First-principles data

formula  symmetry  case  theory  remark  ΔE_sub [eV]
Ti3Pt  Pm-3n  Zn substituting for Ti, 1 in 24  r2SCAN  -  0.44
MgNiP  P63/mmc  Te substituting for P, 1 in 8  AM05  -  1.12
Ni4Al  C2/m, monoclinic  tin on the aluminum site (Sn(Al)), substituted fraction x = 1/6  HSE06  -  0.97
CaMgLa2  P4/mmm, tetragonal  tantalum on the calcium site (Ta(Ca)), substituted fraction x = 1/8  LDA  doubtful: it includes the strain energy of another functional's geometry  1.88
Y5Ge3  P63/mcm  Hf substituting for Y (8-fold site), 1 in 20  r2SCAN  -  0.87
GaAlNAs  Cm  B substituting for Ga (next to 3 N), 1 in 9  LDA  doubtful: it includes the strain energy of another functional's geometry  0.57
wolframite-type ScNbO4  P2/c, monoclinic  lanthanum on the scandium site (La(Sc)), substituted fraction x = 1/4  r²SCAN+D3(BJ)  -  0.61
Y2Ni2O7  Fd-3m  P substituting for O (next to 2 Ni), 1 in 28  r²SCAN+rVV10  -  1.16
Ti6Cr2C3N5  P1  F substituting for N (site 4 of 5), 1 in 10  r2SCAN  doubtful: the cell isn't fully relaxed  -0.62
HfWSi2C4  P3m1, trigonal  germanium on the carbon site (Ge(C)) (next to 4 Si), substituted fraction x = 1/16  HSE06  doubtful: it includes the strain energy of another functional's geometry  2.47
RuSn2  I4/mcm, tetragonal  platinum on the tin site (Pt(Sn)), substituted fraction x = 1/16  PET-OMat-S (machine-learned potential)  -  0.69
Rb2CdPb  Cmcm, orthorhombic  antimony on the lead site (Sb(Pb)), substituted fraction x = 1/8  r2SCAN  doubtful  -0.70
TaS2  R-3m, rhombohedral  tin on the tantalum site (Sn(Ta)), substituted fraction x = 1/8  HSE06  doubtful: it includes the strain energy of another functional's geometry  3.42
A15 Nb3Al  Pm-3n, cubic  beryllium on the aluminum site (Be(Al)), substituted fraction x = 1/8  r²SCAN+SOC  -  1.32
CaB12Sn  Fm-3m, cubic  aluminum on the boron site (Al(B)), substituted fraction x = 1/48  PBEsol  -  3.08
ordered WS1.5Te0.5  -  tantalum on the tungsten site (Ta(W)) (next to 5 S and 1 Te) in a sheet, substituted fraction x = 1/12  HSE06  doubtful: it includes the strain energy of another functional's geometry  -0.64